formula & symmetry & theory & result \\
\hline
LiCuCdGeS4 & I-4 & HSEsol & magnetic moment per atom 0.00 μ_B/atom \\
CsCl-type ruthenium monosilicide & - & r2SCAN & D(EF) 0.117 per eV per atom \\